Calculated properties

formula	space group	theory	remark	result
CrB4 (100) (Pnnm) covered by Ti3Al (20-21) (P6_3/mmc)	-	r2SCAN+rVV10	-	ideal work of separation 6.73 J m-2; shortest nearest-neighbor distance across the interface 2.23 Å; work function difference (film minus the substrate) -0.273 eV
Zn (0001) (P6_3/mmc)/KLaTe2 (10-14) (R-3m), lattice match 2	-	r2SCAN+rVV10 with HSE06 band edges	this method failed a lab check: a barrier's change between two metals on one substrate	electron barrier height 0.845 eV; hole barrier height 1.11 eV
TlSbTe2 (0001) (R-3m) covered by Sb (0001) (R-3m)	-	r2SCAN+rVV10	this method failed a lab check: work of separation	ideal work of separation 0.415 J m-2
NbGa3 (101) (I4/mmm) covered by Co (0001) (P6_3/mmc)	-	r2SCAN+rVV10	-	ideal work of separation 3.51 J m-2; shortest nearest-neighbor distance across the interface 2.28 Å; work function difference (film minus the substrate) 0.435 eV
As2Te3 (201) (C2/m) deposited on CuAlS2 (110) (I-42d)	-	r2SCAN+rVV10 with HSE06 band edges	-	valence band offset of the film with respect to the substrate 0.459 eV; conduction band offset of the film with respect to the substrate -2.01 eV
Zr2S	P6_3/mmc, no. 194	r2SCAN	-	theoretical band-gap energy 0.00 eV
GaAs/Al0.25Ga0.75As0.875Sb0.125 heterostructure grown on GaAs(001)	-	HSE06 + SOC	-	conduction band offset of the second layer with respect to the first layer 0.207 eV; valence band offset of the first layer with respect to the second layer -0.0875 eV; theoretical band gap E_g of the first layer 1.30 eV; theoretical band gap E_g of the second layer 1.42 eV
InSe (0001) (P6_3/mmc) covered by Au (111) (Fm-3m)	-	r2SCAN+rVV10	-	shortest nearest-neighbor distance across the interface 2.73 Å; interface dipole 0.692 eV
RbCl (100) (Fm-3m) covered by ZrN (100) (Fm-3m)	-	r2SCAN+rVV10	this method failed a lab check: work of separation	ideal work of separation 0.427 J m-2
2D heterostructure YOI/WTeSe	-	r2SCAN+rVV10 with HSE06 band edges	this method failed a lab check: barrier for holes	valence band offset of the bottom layer with respect to the top layer 1.47 eV
Pd(111) on ZrSiO4(100) (zircon structure)	-	r2SCAN+rVV10	-	interface spacing 1.93 Å
Ru(0001) on VC(001) (rock salt structure)	-	r2SCAN+rVV10	-	ideal work of separation 3.58 J m-2; interfacial work of adhesion (bounded above by 2γ of the metal) 3.58 J m-2; wetting angle θ 84.1 deg; interface spacing 1.68 Å
amorphous HfO2 with a Pt3Al overlayer	-	r2SCAN	a learned potential made the glass; this method failed a lab check: effective work function on HfO₂	effective work function 4.76 eV
Zn0.5625Cd0.4375Se/Zn0.4375Cd0.0625Mg0.5Se heterostructure grown on Zn0.625Cd0.375Se(001)	-	HSE06 + SOC	-	conduction band offset of the second layer with respect to the first layer 0.541 eV; valence band offset of the first layer with respect to the second layer 0.435 eV; theoretical band gap E_g of the first layer 1.80 eV; theoretical band gap E_g of the second layer 2.77 eV
YF3 (010)–Sc (0001) interface	-	r2SCAN+rVV10	this method failed a lab check: a work of adhesion's change between two substrates	ideal work of separation 0.960 J m-2; interfacial work of adhesion (bounded above by 2γ of the metal) 0.958 J m-2; wetting angle θ 111 deg
Zr3AlN	Cmcm, no. 63	r2SCAN	-	D_calc 5.97 g/cc; energy above the lowest-energy combination of other phases -44 meV/atom; E_coh per atom 6.19 eV atom⁻¹; DOS(E_F) 0.51 per eV per atom
2D heterostructure PbFI/PtSe2	-	r2SCAN+rVV10 with HSE06 band edges	-	conduction band offset of the top layer with respect to the bottom layer -0.140 eV
LiF (100) (Fm-3m) covered by Ag (100) (Fm-3m)	-	r2SCAN+rVV10	-	shortest nearest-neighbor distance across the interface 2.73 Å; interface dipole 1.15 eV
SrCaSn (100) (Pnma) deposited on CuGaS2 (103) (I-42d)	-	r2SCAN+rVV10 with HSE06 band edges	-	valence band offset of the film with respect to the substrate 0.463 eV; conduction band offset of the film with respect to the substrate -1.10 eV
amorphous Hf0.7Mg0.3O1.7 on GaN	-	r2SCAN with hybrid band edges	a learned potential made the glass	valence band offset of the semiconductor with respect to the insulator 1.07 eV
2D heterostructure LaOI/MoTeSe	-	r2SCAN+rVV10	-	binding energy E_b 13.0 meV/Å^2; interlayer separation 3.65 Å; interface dipole -0.122 eV
BaZnF4 (010) (Cmc2_1) deposited on Sr2Nb2O7 (010) (Cmc2_1)	-	r2SCAN+rVV10 with HSE06 band edges	-	valence band offset of the film with respect to the substrate -1.63 eV; conduction band offset of the film with respect to the substrate 1.48 eV
NaTaO3 (001)–Ni (111) interface	-	r2SCAN+rVV10	-	interface spacing 1.56 Å
PbTiO3 (210) (P4mm) covered by NdSe (100) (Fm-3m)	-	r2SCAN+rVV10	-	shortest nearest-neighbor distance across the interface 2.32 Å; interface dipole -0.609 eV
CsBr (110) (Pm-3m) covered by ZrO2 (110) (Fm-3m)	-	r2SCAN+rVV10	-	ideal work of separation 0.547 J m-2; shortest nearest-neighbor distance across the interface 3.03 Å; interface dipole 0.817 eV
SiTe2 (0001) (P-3m1)/AgAlO2 (11-20) (P6_3/mmc)	-	r2SCAN+rVV10 with HSE06 band edges	this method failed a lab check: a barrier's change between two metals on one substrate	electron barrier height 1.90 eV; hole barrier height 0.972 eV
SnO2 (100) (P4_2/mnm) covered by Au (111) (Fm-3m), lattice match 3	-	r2SCAN+rVV10	this method failed a lab check: work of separation	ideal work of separation 0.805 J m-2
GaSb (100) (F-43m) deposited on Sb2Se3 (100) (Pnma)	-	r2SCAN+rVV10 with HSE06 band edges	-	valence band offset of the film with respect to the substrate 1.07 eV; conduction band offset of the film with respect to the substrate 0.342 eV
Im-3m Cr(100) on P4/nmm PbClF(001)	-	r2SCAN+rVV10	-	shortest nearest-neighbor distance across the interface 2.53 Å; interface dipole 0.100 eV
MoSe2 (0001) (P6_3/mmc) covered by BiOCl (001) (P4/nmm)	-	r2SCAN+rVV10	-	ideal work of separation 0.267 J m-2; shortest nearest-neighbor distance across the interface 3.51 Å; interface dipole -0.0393 eV
Na4OI2 (001) (I4/mmm) covered by Pt (100) (Fm-3m), lattice match 2	-	r2SCAN+rVV10	-	shortest nearest-neighbor distance across the interface 2.76 Å; interface dipole 2.47 eV
Al2O3 (01-12) (R-3c) covered by Ba2HfS4 (001) (I4/mmm)	-	r2SCAN+rVV10	-	ideal work of separation 1.08 J m-2; shortest nearest-neighbor distance across the interface 2.50 Å; interface dipole -1.21 eV